First-principles data

Task: estimate the r2SCAN result for Mg5PdAl3 in P-62m.
Answer: magnetic moment 0.00 Bohr magnetons per atom

Q: What does PBEsol give for B2 MgTl in Pm-3m?
A: The PBEsol (∂P/∂T)_V at room temperature is 3.46 MPa/K and the isentropic temperature-pressure coefficient (PBEsol, 300 K) is 15.3 K/GPa.

Task: estimate the r2SCAN+rVV10, at 300 K with vibrations result for zinc-blende magnesium selenide.
Answer: vibrationally corrected r²SCAN volume at room temperature 26.22 A^3/atom

Q: What does r2SCAN+rVV10 give for La5CsTe8 in C2/m, No. 12?
A: The magnetic moment is 0.00 Bohr magnetons per atom.